First-principles data

compound	case	method	remark	E_t − E_v (-1/-2), GaAs [eV]
As at the Ga site near the GaAs(110) interface with HfO2 on top	7.1 Å from interface 2 on the GaAs side, lower GaAs (110) abutting HfO2, 4×As coordination	HISS	one site in one model; a metastable level in HSE06; the same calculation in HSE06 missed its lab check	1.58